Computed values

Within DFT-PBEsol, the (110) surface of LiRuGa2 (Fm-3m) (6.4 Å film) is found to have a work function φ of 4.4 eV. Within DFT-PBE, the (110) surface of Ru2Co3Si5 (P4/mmm) (8.1 Å film) (remark: doubtful: it includes the strain energy of another functional's geometry) is found to have an E_surf of 1.1 J/m2. Within DFT-PBEsol, the point defect S_N in As1 Li1 N4 Na1 P1 (#82) (1 in every 16 substituted) is found to have a substitutional energy of 1.8 eV. Within DFT-PBE, N substituting for O (site 2 of 5) in Mg2Zn3O5 (R3m) (1 in 15) is found to have a substitutional energy of 4.8 eV. Heusler Ni2MnSn (#225) was studied in RPBE, where its magnetic moment equals 1.0 μB per atom. Experiment gives it a saturation moment per atom of 1.01 μB (Heusler, 10 K). A nanosheet of α-GeSe (#62) (1 ML) was studied in SCAN (remark: doubtful), where its harmonic average of the effective mass of holes over crystal directions equals 0.176 m_e. The point defect Zn_Al (site 2 of 2) in indium gallium aluminum arsenide InGaAlAs3 (#156) (25% Zn doping) was studied in DFT-PBEsol, where its a equals 4.089 Å, its unit-cell parameter c equals 20.33 Å, its mean dopant–neighbour distance over the 4 closest atoms equals 2.467 Å and its relative variation of the volume per atom equals -0.449 %. Within PET-OMat-S+D3(BJ) (machine-learned potential), a nanosheet of γ-GaSe (3L) is found to have an energy of cleavage of 0.3 J/m2. Within rev-vdW-DF2, a sheet of B2O3 (R-3c) (2 layers) is found to have a VBM depth below vacuum of 7.3 eV. Within HSE03, a rock-salt LiH(110) slab (4.2-Å-thick slab) is found to have a theoretical energy band gap of 3.3 eV. Within DFT-PBEsol, the tantalum arsenide Ta5As4 (#87) is found to have a ΔHf of -0.6 eV atom⁻¹. The (11-20) surface of ZrTiN2 (R-3m) (7.8 Å film) was studied in PET-OMAD-S (machine-learned potential), where its E_surf equals 2.8 J/m2. A neutral S vacancy in tetragonal GeS2 (I-42d) (30-atom cell, Ge-rich) was studied in PET-MAD-S 1.6+D3(BJ) (machine-learned potential), where its formation enthalpy equals 0.9 eV. Within rev-vdW-DF2, a nanosheet of graphite (C) (#194) (2L) (remark: without LO-TO splitting) is found to have a highest optical phonon frequency at Γ of 1571 cm-1. Within DFT-PBE, a nanosheet of hafnium zirconium tantalum selenide HfZrTa2Se8 is found to have a mean 2D Young's modulus of 71.47 N/m and a ΔE_mix vs. isostructural 2D HfTaSe4 and 2D ZrTaSe4 of 0.011 meV/atom. Within DFT-PBE, α-NaS is found to have a theoretical energy band gap of 0.9 eV.